Calculated properties

Q: What does DFT-PBEsol give for randomly placed Si atoms on Al sites in IrAl (Pm-3m) (11.8 per 100 lattice sites, or 24% of the Al sites) (remark: a cell changed shape, which a film might not allow)?
A: The typical distance from Si to the nearest Si is 3.02 Å, the typical distance from Si to the nearest Al is 2.86 Å, the typical distance from Si to the nearest Ir is 2.48 Å, the typical distance from Al to the nearest Al is 2.81 Å, the typical distance from Al to the nearest Ir is 2.57 Å and the typical distance from Ir to the nearest Ir is 2.84 Å.

Task: estimate the r2SCAN+rVV10 result for Au on Cd's site in wurtzite CdSe (P63mc).
Answer: distance from the Au atom to its nearest neighbour, Se (charge 0) 2.57 Å and displacement of the Au atom from the lattice site (charge 0) 0.07 Å

Task: estimate the TASK on r2SCAN geometries result for SiGe (space group F-43m) doped with 7.3×10²⁰ cm⁻³ V occupying 3.12% of the Si sublattice (periodically doped ordered alloy, neutral impurities, r2SCAN cell parameters from before doping, excluding SOC) (remark: the same calculation in HSE06 missed its lab check).
Answer: optical effective mass (undoped host with as many holes in rigid bands) 0.293 m_e and unscreened plasma energy (undoped host with as many holes in rigid bands) 1.86 eV

Q: What does RPBE//rev-vdW-DF2 give for the reaction ZrCp2Cl2* + AlCl2* → ZrCp2Cl* + AlCl3* on Al-terminated D023-ZrAl3(110) (remark: this method puts whole depositions too far uphill)?
A: The reaction energy (each species adsorbed separately) is -0.22 eV.

Task: estimate the G0W0@ωB97X-D3(BJ)//ωB97X-D3(BJ) result for gaseous AlMe2(O2CH) (name: (formato)dimethylaluminium) (remark: not checked against measurements).
Answer: binding energy of occupied level 8 (counted from the highest, with levels of like energy grouped) 18.0 eV, binding energy of occupied level 9 (counted from the highest, with levels of like energy grouped) 21.3 eV, binding energy of occupied level 10 (counted from the highest, with levels of like energy grouped) 21.9 eV, binding energy of occupied level 11 (counted from the highest, with levels of like energy grouped) 31.4 eV and binding energy of occupied level 12 (counted from the highest, with levels of like energy grouped) 34.7 eV

Task: estimate the DFT (r2SCAN) result for InAs (F-43m, #216) (under (111)[1-10] shear, all other stress components relaxed) (remark: this method missed its lab check).
Answer: ideal shear strength (first peak of the true stress) 4.40 GPa and ratio of the ideal strength to the shear modulus 0.194

Task: estimate the r2SCAN on HSE06 geometries result for the silicon-yttrium pair (Si_{Zr}–Y_{Zr}) in m-ZrO2 (charge 0, spin 1/2, about C1 symmetry, nucleus: O with 3 Zr at 2.12 to 2.27 Å and 1 O at 2.18 Å, with the most spin) (remark: a lower, rearranged state exists).
Answer: quadrupole coupling eQVzz/h of ¹⁷O -9.18 MHz and net spin on the atom (in its Voronoi cell) 0.582 electrons

Task: estimate the G₀W₀@r2SCAN + r2SCAN relaxation energies result for a manganese dopant on a zirconium site in TiZrPb2O6 (R3m, #160) (remark: not converged with the cell's size; less sure for a partly filled d or f shell; a charge may not be stable; the host's gap is unsure; a doubtful quasiparticle; not checked against measurements).
Answer: transition level above valence band (+3/+2) 0.49 eV

Task: estimate the r2SCAN+rVV10 + harmonic transition-state theory on rescaled r2SCAN geometries and vibrations result for diffusion of interstitial helium in TaC (Fm-3m, #225) (remark: not checked against measurements; the barrier differs much at the rougher settings that chose the path; most of the impurity would be trapped at vacancies, so a measured diffusivity would be lower).
Answer: log10 of the diffusivity in m²/s (100 °C) -15.4, log10 of the diffusivity in m²/s (400 °C) -11.3, log10 of the diffusivity in m²/s (800 °C) -9.3, activation energy of diffusion (Arrhenius slope at 400 °C) 0.69 eV and log10 of the diffusion prefactor D0 in m²/s (400 °C) -6.1

Q: What does hybrid DFT (HSE06) give for Au on Si's site in 3C-SiC (F-43m) (net spin 1 μB at charge +2 and 2 μB at charge +1)?
A: The mass-weighted displacement ΔQ between the charge states (+2/+1) is 0.71 amu^½ Å and the largest displacement of an atom between the charge states (+2/+1) is 0.05 Å.

Task: estimate the DFT (r2SCAN) result for Ga-site Ti at a full basal ⟨a⟩ screw dislocation in GaN (P6_3mc, #186) (Burgers vector 1/3⟨11-20⟩, line along ⟨11-20⟩, core structure: shuffle set, in the middle of a six-membered ring, one defect per 12.7 Å of line).
Answer: distance from Ti to its nearest atom (in the bulk, charge +1) 1.93 Å and Löwdin charge of Ti (in the bulk, charge +1) 1.34 e

Task: estimate the ωB97M-V with measured sublimation enthalpies result for the reaction Ni(tmeda)Cl2(g) + BH3(g) → Ni(s) + BHCl2(g) + 2 C2H2(g) + 2 HCN(g) + 6 H2(g) (tmeda: tetramethylethylenediamine) (remark: this method missed its lab check).
Answer: reaction enthalpy at 298 K 7.70 eV

Q: What does r2SCAN ΔSCF give for Ta on Hf's site next to interstitial H in HfZrO4 (Pc) (polar orthorhombic phase, Hf and Zr in alternate (001) planes, charge 0, atom: Zr with 7 O at 2.05 to 2.36 Å and 1 H at 2.15 Å, 2.2 Å from the defect) (remark: such values missed their lab check, which had only other elements)?
A: The core-level Zr 3d binding-energy shift (relative to the perfect crystal) is 0.01 eV, the initial-state part of the Zr 3d shift (relative to the perfect crystal) is 0.17 eV and the final-state (screening) part of the Zr 3d shift (relative to the perfect crystal) is -0.16 eV.

Q: What does r2SCAN with semicore states give for an O atom (bonded to 3 Ga at 1.87 to 1.92 Å) in Ga-Zn-O in the amorphous phase (Ga:Zn at. ratio 1:5) (defect-free quenched configuration #7) (remark: such values missed their lab check; a learned potential made the glass)?
A: The quadrupole coupling C_Q of ¹⁷O is 4.43 MHz.

Q: What does rev-vdW-DF2 with HSE06 band edges give for interstitial nitrogen in rhombohedral TiBaO3 (μi = μi(pure element) for every species) (remark: a lower state may be missing; not checked against measurements)?
A: The formation energy with Fermi level in mid gap is 4.44 eV and the most stable charge with Fermi level in mid gap is 0.00 e.

Task: estimate the ωB97M-V/C-PCM//B3LYP-D4 result for hydrolysis of the Ga–As bond in the GaAs cluster model Ga(OH)2(H2O)-AsH2 by H2O in aqueous solution (hydrolysis in pure water, 3 additional explicit water molecules) (remark: this method missed its lab check; in ωB97M-V/SMD it lies below a neighboring minimum, so is no barrier from that side; includes the metal's uptake of water; the metal may hold too few waters).
Answer: Gibbs energy of the second transition state relative to the separated reactants (Ga-As breaks, 25 °C) 26.5 kJ/mol